First-principles data

the reaction MoO2Br2* + H* → MoO2Br* + HBr* on Mo(110) precovered with 5.3 H per nm², 1.12 nm² cell by rev-vdW-DF2 (remark: this method missed its lab check on clean surfaces' barriers; it may split as it lands; no saddle, and the path may rise further) -> proposed-path barrier height with the reactants adsorbed far apart as the zero of energy 2.49 eV